Calculated properties

Task: estimate the HSE06 result for interstitial C next to interstitial N in 4H-SiC (P63mc) (4H polytype, charge 0, spin 1/2, about C1 symmetry, nucleus: Si with 4 C at 1.85 to 1.91 Å, 2.44 Å from the atom with the most spin, mean of 2 alike) (remark: this charge is never the stable one; the isotropic part lacks core polarization).
Answer: ²⁹Si principal hyperfine coupling constant (smallest in magnitude) -40.3 MHz, intermediate-magnitude principal value of the ²⁹Si hyperfine tensor -41.6 MHz and largest-magnitude principal component of A(²⁹Si) -52.2 MHz